DFT results

BEEF-vdW predicts that a Fe2Rh2Pt5(001) slab (space group Fmmm) (11.5 Å film) has a density of states within about 0.2 eV of the Fermi level of 1.105 states/eV per atom, a spin polarisation near the Fermi level of -5.64 % and a largest spin moment on one atom of 3.261 μB. BLYP gives a CsAu2P(010) slab (space group Cmcm) (14.4 Å film) an ionization potential of 2.71 eV. PBEsol+DMFT predicts that the (010) surface of HfNb2IrO8 (space group Cmmm) (10.2 Å film) (remark: doubtful: the run may have ended in a false, metastable or unconverged electronic or spin state) has a mass enhancement of the quasiparticles of 1.001. r2SCAN gives an AgCuSb(100) slab (space group I4/mmm) (8.3 Å film) a mean distance to the nearest neighbour of 2.625 Å, a distance between the film's outermost nuclei of 6.537 Å and a shortest distance between two atoms of 2.574 Å. PBEsol gives La substituting for Sr in Sr3MoO6 (space group R-3) (1 in 12) a net spin moment of the cell of 0.999 μB and a largest spin moment on one atom of 0.175 μB. PBEsol gives an In3Te(001) slab (space group Pnma) (9.7 Å film) a mean distance to the nearest neighbour of 3.038 Å, a distance between the film's outermost nuclei of 8.285 Å and a shortest distance between two atoms of 2.942 Å. r²SCAN+rVV10 predicts that a ZrP2O7(001) slab (space group Pnnm) (8.2 Å film) has a surface energy of 1.42 J/m². PBEsol+D3(BJ) predicts that neutral V_P in Sr3Ca3As4P2 (space group P-62m) (36-atom cell) (remark: doubtful: the moment doesn't fit the electron count, so bands are partly filled on this k-mesh) has a net spin moment of the cell of 0.751 μB and a largest spin moment on one atom of 0.031 μB. PBEsol predicts that a neutral Fe-on-Ti antisite (site 1 of 2) in Ti3FeS6 (space group P-31c) (40-atom cell) has a density of states within about 0.4 eV of the Fermi level of 0.670 states/eV per atom, a spin polarisation near the Fermi level of 4.71 %, a net spin moment of the cell of 5.658 μB and a largest spin moment on one atom of 1.901 μB. r2SCAN gives a slab model of the (100) surface of ScNiC2 (about 8 Å thick, with Cu for the outermost Ni) a density of states within about 0.2 eV of the Fermi level of 0.377 states/eV per atom, a spin polarisation near the Fermi level of 7.94 % and a largest spin moment on one atom of 0.173 μB. BEEF-vdW gives neutral Te_Co (next to 2 Br and 4 Te) in Co2Te2ClBr (space group Pmm2) (24-atom cell) a largest spin moment on one atom of 0.008 μB. BEEF-vdW predicts that PdFe3CuNi2 (space group P1) has a net magnetic moment of 1.39 μB per atom. PBEsol gives Cu2HfS3 (space group P2_1/m) (remark: doubtful) a mean electron effective mass of 0.91 electron masses. PBEsol gives NbNi (space group Pmma) a density of states within about 0.4 eV of the Fermi level of 0.986 states/eV per atom. PET-OMat-S (machine-learned potential) predicts that NaAlSe2 (space group I-42d) has a shear modulus (Hill average) of 10.34 GPa, a Young's modulus (Hill average) of 27.71 GPa, an elastic constant C11 of 58.71 GPa, an elastic constant C12 of 21.48 GPa, an elastic constant C13 of 25.92 GPa and an elastic constant C33 of 25.71 GPa. HSE06 gives Rh8Pd (space group I4/mmm) (remark: doubtful: it includes the strain energy of another functional's geometry) a formation energy of 0.04 eV per atom. mBEEF predicts that an Y3AuAl3Si2(10-10) slab (space group P-62m) (6.0 Å film) has a density of states within about 0.2 eV of the Fermi level of 0.208 states/eV per atom. HSE06 predicts that Cd2Zn2S3Te (space group R3m) has a calculated smallest direct gap of 0.501 eV. r²SCAN+SOC predicts that Se substituting for Te (site 3 of 3) in La6GeTe5 (space group C2/m) (1 in 15) has a density of states within about 0.4 eV of the Fermi level of 0.545 states/eV per atom. BEEF-vdW gives S_Sb (site 5 of 7) in In2Ga5Sb7 (space group P1) (1 in 14) (remark: doubtful) a substitution energy of -0.17 eV. LDA gives Pb substituting for Nb in InNbO4 (space group P2/c) (1 in 4) a net spin moment of the cell of 0.998 μB and a largest spin moment on one atom of 0.103 μB. r²SCAN+D3(BJ) gives Ge_P in SrHfP2O8 (space group C2/m) (1 in 6) a substitution energy of 5.23 eV. r²SCAN+rVV10 gives a 2D sheet of TaGaOCl4 (space group C2) (2 layers) a mean electron effective mass of 0.77 electron masses. r2SCAN gives Ni substituting for Pt in ScHfPt (space group Pnma) (1 in 8) a lattice constant a of 6.621 Å, a lattice constant b of 4.591 Å, a lattice constant c of 7.982 Å, a mean distance from the doped site to its 9 nearest neighbours of 2.872 Å and a change in volume per atom of -1.169 %.